strontianite (strontium carbonate) in Pnma, No. 62, (001)-oriented surface, 12.8 Å film; PBE; surface energy: 0.56 J m-2
ordered AlAs0.5P0.5 in P3m1, No. 156, V_Al⁰ (next to 3 As and 1 P), 36-atom cell; PBE; theoretical maximum gap around the Fermi energy: 1.466 eV; theoretical energy gap between occupied and unoccupied states: 0.000 eV
4H-ZnS in P63mc; HSEsol; theoretical energy band gap: 3.12 eV [measured: band gap = 3.85 eV (4H)]
Se in P3121; PBE+D3(BJ); theoretical energy band gap: 0.48 eV [measured: band gap = 1.8 eV (grey (trigonal))]
Tl2Te5 in I4/m, No. 87; HSE06; theoretical energy band gap: 0.45 eV
ordered W0.25Mo0.75SSe in P3m1, No. 156, As_S (site 2 of 4), 25% As; PBE+D3(BJ); a: 3.211 Å; unit cell dimension c: 24.91 Å; average distance from the dopant site to its 3 nearest neighbors: 2.573 Å; relative change in mean atomic volume: 0.286 %
Ni3IrGeSi3 in Pm, No. 6, Ga_Si (next to 2 Ge, 1 Ir and 5 Ni), 1 in 12; r²SCAN (remark: doubtful: it includes the strain energy of another functional's geometry); substitutional energy: 0.18 eV
alpha-lead fluoride, Au_Pb, 1 in 8; LDA; substitutional energy: 5.40 eV
ordered In0.25Ga0.75As0.5Sb0.5 in R3m, No. 160; PET-OMat-S (machine-learned potential); B0: 48 GPa
Li4SrCTe in R3m, No. 160, (11-20)-oriented surface, 10.6 Å film; r2SCAN+D3(BJ) (remark: doubtful: the cells may differ in a second way, such as a distortion that only some of them made, so their differences needn't come from the stated change); electron affinity (EA): 2.33 eV
Ta2N in P-31m, neutral O interstitial, 27-atom cell, Ta-rich; PBE; E_f: -1.51 eV
InCa2N in P2_1/m, No. 11, S_N, 1 in 8; optB86b-vdW; DOS within ~0.4 eV of EF: 0.258 states/eV per atom
half-Heusler RuTaSb, V_Sb⁰, 24-atom cell; PBEsol; theoretical energy gap between occupied and unoccupied states: 0.000 eV
AlCl3 (aluminum chloride) in C2/m, No. 12, sheet, 1 layer; LDA; valence band maximum below the vacuum level: 7.74 eV
Pt2Si3 in P63/mmc, (0001) surface, 6.0 Å film; PBE (remark: doubtful); DOS within ~0.2 eV of EF: 0.364 states/eV per atom
ordered Hf0.5Zr0.5O2 in Pmmn, No. 59, (010)-oriented surface, 5.4 Å film; r²SCAN; surface energy: 1.95 J m-2